According to r2SCAN meta-GGA, orthorhombic Nd3Zn11 [Immm, orthorhombic] has a shear elastic modulus of 38.6 GPa, a Young's modulus E of 99.4 GPa, a ν of 0.29, a ρ_calc of 7.41 g cm⁻³, a bulk modulus (K) of 77.8 GPa and an AU of 0.63. At the r2SCAN meta-GGA level, hexagonal BeCrS7Y3 [P63, hexagonal] shows a dNN(Be–S) of 2.11 Å, a dNN(Cr–S) of 2.39 Å and a dNN(Y–S) of 2.67 Å. At the r2SCAN meta-GGA level, HfRhPd2 [P4/mmm] (remark: metallic, and in good metals electrons carry most of the heat) shows a B/G of 2.17, a longitudinal wave speed cL of 5.04 km/s, a transverse sound velocity of 2.69 km/s, an average sound speed v_avg of 3.01 km/s, a θD of 359 K and a glass limit of κ_lat of 0.93 W m-1 K-1. At the r2SCAN meta-GGA level, cubic CoInIrTi [F-43m, cubic] shows a real part ε1 of the complex permittivity for 633 nm light of 19 and an imaginary part of the dielectric function at 633 nm of 17.